First-principles data

otherwise clean Si$_{0.5}$Ge$_{0.5}$(001)-(2×1) coherently strained to Si (−2.0% strain), reaction SiHCl2* → SiHCl* + Cl* (decomposition of an adsorbed fragment; the group's Cl moves to a surface Si atom that is three or more bonds from its site, and its Si atom bonds to a surface Si atom that is two bonds from its site) at the two atoms of one dimer (Si-SiHCl2 and Si-H), in-plane supercell area 2.36 nm² / RPBE//r2SCAN+rVV10 (remark: not checked against measurements; a state with two lone dangling bonds may have a lower, spin-polarized form; one random arrangement of the alloy) / reaction energy (ΔE$_{rxn}$) -0.34 eV